| compound | case | functional | remark | E_diss at 0 K [eV] |
|---|---|---|---|---|
| gas-phase dissociation Ni(dmamp)⁺ → Ni⁺ + dmamp | dmamp: 1-dimethylamino-2-methyl-2-propoxo | ωB97M-V//ωB97X-D3(BJ) | not checked against measurements; the double hybrid and the other functionals disagree | 4.88 |